Computed values

* yttrium molybdenum oxide (Y<sub>2</sub>Mo<sub>4</sub>O<sub>15</sub>) (space group P2<sub>1</sub>/c, monoclinic): HSE06 computed least direct gap 4.86 eV
* Ta<sub>8</sub>AsS (space group Pmma, orthorhombic), nonmagnetic calculation: r²SCAN volume 17.9 Å³ per atom
* yttrium nickel boride (YNi<sub>3</sub>B<sub>2</sub>) (space group P6/mmm, hexagonal), (11-22) facet, nonmagnetic calculation: r²SCAN work function 3.65 eV
* BeHf6Cl12 (space group R-3): r2SCAN+rVV10 computed band gap 1.20 eV